Crystal; Space group; Case; Functional; VBM depth below vacuum [eV]
KNCO(11-20) slab; R3m, no. 160; 10.4 Å thin film; HISS; 7.04
hexagonal Gd2O3(11-20) slab; P-3m1, no. 164; 5.6 Å thin film; EV93; 3.00